Compound & Case & Method & Remark & Result \\
\hline
the gas-phase reaction Al(nPr)Cl2 → AlHCl2 + propene & - & transition-state theory on r2SCAN-D4//PBE0-D3(BJ) & not checked against measurements; the saddle lies below the separated products & log10 of the high-pressure rate constant in s⁻¹ (200 °C) -0.8; log10 of the high-pressure rate constant in s⁻¹ (300 °C) 1.5; log10 of the high-pressure rate constant in s⁻¹ (400 °C) 3.2 \\
aqueous [Hf(C2H4NO2)(OH)4]⁻ & distorted octahedral, singlet, ligand bound by 1 amine N and 1 carboxyl O; ligand, in any protonation state: glycinate & ωB97M-V/SMD//B3LYP-D4 with no outer waters & - & HOMO energy -9.986 eV; LUMO energy (may be a diffuse state) 0.806 eV; continuum solvation energy -328.4 kJ/mol; dipole moment (about the center of mass) 9.36 D \\
gas-phase reaction [InHMe2]2 → 2 InHMe2 & - & a collision-limit estimate on r2SCAN-D4//PBE0-D3(BJ) & not checked against measurements & log10 of an upper bound on the high-pressure rate constant in s⁻¹ (200 °C) 8.0; log10 of an upper bound on the high-pressure rate constant in s⁻¹ (300 °C) 10.0; log10 of an upper bound on the high-pressure rate constant in s⁻¹ (400 °C) 11.4 \\
H-covered diamond(001)-2×1 & reaction H(g) + H* → H2(g) (abstraction by a radical) at a surface C atom, 1.01 nm² cell & r2SCAN+rVV10 & - & zero-point correction to the activation barrier (from the adsorbed state) -0.06 eV; zero-point correction to the transition-state energy (relative to the separated reactants) -0.05 eV; zero-point correction to the adsorption energy before reaction 0.01 eV; zero-point correction to the reaction energy (from the separated reactants to the separated products) -0.07 eV \\